The band of the O-H stretch of weakly hydrogen-bonded OH bonded to Si (the lower in wavenumber of 2 such; one mode per cell) at the reacting site before the step O-Hf(C5H5)2Cl* + H2O → O-Hf(C5H5)2(OH)* + HCl (earlier: HfCp2Cl2 binds at O-H and loses Cl as HCl) on SiO2(101) (α-cristobalite, 4.9 single silanols/nm²) (cell area 1.6 nm²) was studied in DFT-PBEsol (remark: not checked against measurements; rough, from few k-points), where its IR band intensity per simulation cell (sum over both field directions parallel to the surface) equals 500 km/mol. Within DFT-PBEsol, the band of the Si-H stretch of SiH bonded to three Si (one mode per cell) at the reacting site before the step H* + H* → H2(g) (at neighbouring atoms of two dimers in one row (Si-H and Sn-H)) on H-covered Si(001)-2×1 (2.4 nm² cell) (remark: not checked against measurements) is found to have an IR intensity per cell with the field normal to the surface of 11 km/mol. The band of the wag of NH2 bonded to Si (the higher in wavenumber of 2 such; one mode per cell) at the reacting site after the step N-H* + HfCl4 → N-HfCl3* + HCl on (10-10) surface of β-Si3N4 bearing 4.5 NH2 and 4.5 NH per square nanometer (cell area 1.3 nm²) was studied in rev-vdW-DF2 (remark: not checked against measurements; the product may have lower forms), where its IR intensity per cell with the field normal to the surface equals 39 km/mol. The band of the rock of CH3 bonded to N (the 2nd highest in wavenumber of 3 such; one mode per cell) at the reacting site after the step SiMe3(NMe2) → SiMe3* + NMe2* on bare GaN(10-10) surface (cell area 1.0 nm²) was studied in DFT-PBEsol (remark: not checked against measurements; the product may have lower forms), where its IR intensity per cell with the field normal to the surface equals 0.0 km/mol. Within r2SCAN+rVV10, the band of the antisymmetric C-H stretch of CH3 bonded to three Mo (the higher in wavenumber of 2 such; one mode per cell) at the reacting site after the step NMe2* → NMe* + CH3* (earlier: NMe2 is adsorbed alone) on pristine Mo(110) slab (cell area 1.1 nm²) (remark: not checked against measurements; the product may have lower forms) is found to have an IR intensity per cell with the field normal to the surface of 0.4 km/mol. Within DFT-PBEsol, the band of the Hf-F stretch of F bonded to Hf and Mo (one mode per cell) at the reacting site after the step O-MoF5* + H2O → O-MoF4(OH)* + HF (earlier: MoF6 binds at O-H and loses F as HF) on hydroxyl-terminated monoclinic HfO2(-111) with 2.3 terminal and 2.3 bridged OH per nm² (cell area 1.3 nm²) (remark: not checked against measurements; other bonds also changed, which the equation doesn't show; the product may have lower forms; less sure, as it couples to atoms that were held; rough, from few k-points) is found to have an IR band intensity per simulation cell (sum over both field directions parallel to the surface) of 14 km/mol. Within r2SCAN+rVV10, the band of the antisymmetric deformation of CH3 bonded to C (2 modes per cell) at the reacting site after the step O-H* + ZnEt2 → O-ZnEt* + C2H6 on amorphous InGaZnO4 surface with 6.9 OH groups per nm² (cell area 1.2 nm²) (remark: not checked against measurements; one small patch, and a learned potential made the glass; noisy force constants; the product may have lower forms) is found to have an IR intensity per cell with the field normal to the surface of 1.7 km/mol. The band of the umbrella of CH3 bonded to Al (one mode per cell) at the reacting site after the step AlMe2(OiPr) → AlMe(OiPr)* + Me* on pristine Ru(0001) slab (cell area 1.0 nm²) was studied in rev-vdW-DF2 (remark: not checked against measurements; the product may have lower forms), where its IR intensity per cell with the field normal to the surface equals 3.1 km/mol. The band of the bend of CH bonded to two C, Ir and Pt (mixed with the C-C stretch of CH bonded to two C and Pt; wag of CH2 bonded to C and Ir; the 4th highest in wavenumber of 5 such; one mode per cell) at the reacting site after the step Pt(MeCp)Me3 → C9H15Pt* + H* (Pt(MeCp)Me3 dissociates at a C-H bond of the ring's methyl) on bare Ir(111) (1.0 nm² cell) was studied in rev-vdW-DF2 (remark: not checked against measurements; the product may have lower forms), where its IR intensity per cell with the field normal to the surface equals 0.0 km/mol.